Simulation summary

formula, case, method, remark, result
acetylacetone (enol) adsorbed on amorphous HfO2 with 6.7 OH per nm², "coverage 0.84 per nm², intact", rev-vdW-DF2//r2SCAN+rVV10, "not checked against measurements; one small patch, and a learned potential made the glass", adsorbate binding energy Eb (more negative = stronger binding) -1.16 eV
"AlMe3 adsorbed on chlorinated rutile TiO2(110), with 2.6 terminal Cl and 2.6 bridging Cl per nm²", "coverage 0.87 per nm², intact", ωB97M-V//r2SCAN+rVV10, "not checked against measurements; depends on the slab's thickness; counts from the monomer, though the vapour can be largely dimers; at best metastable, as a reacted form is lower in r2SCAN+rVV10", adsorbate binding energy Eb (more negative = stronger binding) -1.29 eV
atomic Cl adsorbed on Si-terminated tetragonal MoSi2(112) precovered with 7.3 N per nm², 1.24 nm² cell, rev-vdW-DF2, this method missed its lab check on clean surfaces; the surface itself rearranges; the layer has a lower arrangement that the search missed; may include a further rebuilding of the surface, adsorption energy ΔE_ads (exothermic negative) -3.77 eV; change in adsorption energy relative to the clean surface (positive = weaker binding) 0.01 eV
HCN adsorbed on Si-terminated HfSi(210) (axes b < c < a), -, RPBE//rev-vdW-DF2, the same calculation in rev-vdW-DF2 missed its lab check, "adsorption energy ΔE_ads (exothermic negative) -0.96 eV; formation energy E_f with respect to gaseous CH4, NH3 and H2 2.24 eV"